{"formula": "W", "sg": "Im-3m", "case": "random substitution of tungsten by chlorine, 3.0 per 100 lattice sites, atoms at rest, averaged over directions", "xc": "PBEsol + Kubo-Greenwood", "remark": "spin-orbit coupling, which is left out, would probably raise it", "ρ_res [μΩ cm]": 34.8, "specific residual resistivity of the defects ρ0/c [μΩ cm per % of sites]": 12}